| compound | symmetry | case | functional | result |
|---|---|---|---|---|
| Ag2GeS3 | Imm2 | - | HSE06 + spin-orbit coupling | undoped Seebeck coefficient at 600 K -412 uV/K; undoped Seebeck coefficient at 900 K -290 uV/K |
| Cu2ZrTeSe2 | C2/m | - | HSE06 + spin-orbit coupling | carrier concentration n = p in the undoped material at room temperature 2.5e+14 cm⁻³; carrier concentration n = p in the undoped material at 600 K 1.8e+17 cm⁻³; carrier concentration n = p in the undoped material at 900 K 2.1e+18 cm⁻³ |
| SrY2S4 | Pnma | at 600 K | DFT-r2SCAN | median mean free path (MFP) of heat-conducting phonons 11 nm; median speed of heat-carrying phonons 2.6 km/s; median relaxation time of heat-carrying phonons 3.4 ps |
| Sr2TiO3F2 | P4/nmm | - | DFT-r2SCAN | average on-site force constant of Sr 131 N/m; average on-site force constant of Ti 461 N/m; average on-site force constant of O 200 N/m; average on-site force constant of F 75 N/m |